DFT results

Task: estimate the LDA result for As substituting for Se in MoTaS3Se (P3m1) (1 in 4) (remark: doubtful).
Answer: near-Fermi-level density of states (DOS, window half-width ≈ 0.4 eV) 0.501 states/eV per atom

Task: estimate the PW91 result for Pt₄SiGe₃ (I4mm).
Answer: near-Fermi-level density of states (DOS, window half-width ≈ 0.4 eV) 0.195 states/eV per atom

Q: What does PW91 give for B27 TiSi?
A: The near-Fermi-level density of states (DOS, window half-width ≈ 0.4 eV) is 0.429 states/eV per atom.

Q: What does r²SCAN give for the neutral Vac_{W} defect in ZrWN₂ (P6̄m2) (periodic cell with 32 atoms)?
A: The near-Fermi-level density of states (DOS, window half-width ≈ 0.4 eV) is 0.368 states/eV per atom.